Computed values

β-Ga2O3 (space group C2/m), Ca on Ga's site next to Li on Ga's site, charge 0, spin 1/2, on the Ga site with 4 O at a mean 1.84 Å and the Ga site with 6 O at a mean 2.00 Å, about C1 symmetry, nucleus: Ca with 6 O at 2.15 to 2.44 Å, part of the defect, 2.43 Å from the atom with the most spin | DD-PBE0 on HSE06 geometries (remark: the isotropic part lacks core polarization) | isotropic hyperfine coupling constant a$_{iso}$ of ⁴³Ca: 0.97 MHz | anisotropic ⁴³Ca hyperfine constant b (A∥ = a + 2b): -0.23 MHz
monoclinic zirconia, tantalum-calcium pair ($\mathrm{Ta_{Zr}}$–$\mathrm{Ca_{Zr}}$), charge 0, spin 1/2, about C1 symmetry, nucleus: Ca with 7 O at 2.25 to 2.41 Å, part of the defect, 2.28 Å from the atom with the most spin | PBEsol on HSE06 geometries (remark: this charge is never the stable one; the isotropic part lacks core polarization) | isotropic hyperfine coupling constant a$_{iso}$ of ⁴³Ca: 2.16 MHz | anisotropic ⁴³Ca hyperfine constant b (A∥ = a + 2b): -0.14 MHz
wurtzite gallium nitride, manganese-calcium pair ($\mathrm{Mn_{Ga}}$–$\mathrm{Ca_{Ga}}$), charge -1, spin 2, about Cs symmetry, nucleus: Ca with 4 N at 2.22 to 2.26 Å, part of the defect, 3.15 Å from the atom with the most spin | DD-PBE0 on HSE06 geometries (remark: the isotropic part lacks core polarization) | isotropic hyperfine coupling constant a$_{iso}$ of ⁴³Ca: -0.05 MHz | anisotropic ⁴³Ca hyperfine constant b (A∥ = a + 2b): -0.16 MHz
wurtzite aluminum nitride (space group P6$_3$mc), hafnium-calcium pair ($\mathrm{Hf_{Al}}$–$\mathrm{Ca_{Al}}$), charge +1, spin 1/2, about C1 symmetry, nucleus: Ca with 5 N at 2.16 to 2.76 Å, part of the defect, 2.19 Å from the atom with the most spin | r2SCAN on HSE06 geometries (remark: the isotropic part lacks core polarization) | isotropic hyperfine coupling constant a$_{iso}$ of ⁴³Ca: -9.89 MHz | anisotropic ⁴³Ca hyperfine constant b (A∥ = a + 2b): -9.18 MHz